Computed values

- CdLu2SiO6 [R-3]: SevenNet-l3i5 (machine-learned potential) bulk modulus K 132 GPa